## monoclinic HfO2 (P21/c, #14), B interstitial, overall spin moment 1 μB when the defect charge is +2, 0 μB when it is +1, metastable arrangement when it is +2
HISS results
remark: one charge is never the lowest (negative U); such values missed their lab check
vertical transition energy for radiative electron capture, initial charge state +2: 1.42 eV
vertical photoionization energy for electron emission from charge state +1: 4.45 eV